Calculated properties

CoCuInNb (F-43m) by GGA-PBEsol (remark: doubtful: the gap is so narrow that the bands may be crossed or inverted) -> calculated direct band gap 0.668 eV
β-SiZr by rev-vdW-DF2 -> near-Fermi-level density of states (DOS, window half-width ≈ 0.4 eV) 0.338 states/eV per atom
AlInMg(100) (P4/nmm), 10.8 Å thick layer by HSE12s -> near-Fermi-level density of states (DOS, window half-width ≈ 0.2 eV) 0.465 states/eV per atom
Hf4AlP (I422), (100) surface, 16.3 Å film by HISS -> work function 3.0 eV
CrIr3 (Pm-3m) by WC -> near-Fermi-level density of states (DOS, window half-width ≈ 0.4 eV) 0.778 states/eV per atom, spin polarisation near the Fermi level 36.32 %, highest spin moment of any atom 1.677 μ_B
VRu4Si3 (P4/mmm) by BEEF-vdW -> total magnetic moment per atom 0.1 μB per atom
CO3Sr (Imm2), neutral O vacancy (4-fold site), 30-atom host supercell by DSH -> calculated widest band gap in the vicinity of the Fermi level 6.767 eV, calculated E_gap (HOMO-LUMO) 6.767 eV
Au5Cu4Mg(101) (P4/mmm), 12.4 Å thick layer by HSE (remark: doubtful: it includes the strain energy of another functional's geometry) -> E_surf 1.2 J/m2
D022 Al3Ta, Au replacing Ta, site fraction 1/9 by r²SCAN -> lattice parameter a 3.870 Å, unit-cell parameter c 8.413 Å, ⟨d_NN⟩ (dopant site, 12-fold coordination) 2.834 Å, ΔV/V (per-atom volumes) 0.676 %
BeTe2Zn(010) (Pna2_1), 12.4 Å thick layer by GGA-PBEsol -> electron affinity χ 3.3 eV
Ag4O4Si (P4_2/n), Sb replacing Si, site fraction 1/4 by r²SCAN+rVV10 -> substitution energy E_sub 5.9 eV
ordered In0.5Ga0.5N (Pc), C replacing N (site 3 of 4), site fraction 1/16 by r²SCAN -> lattice parameter a 6.464 Å, b-axis lattice constant 5.812 Å, unit-cell parameter c 6.405 Å, ⟨d_NN⟩ (dopant site, 4-fold coordination) 2.083 Å, ΔV/V (per-atom volumes) 0.629 %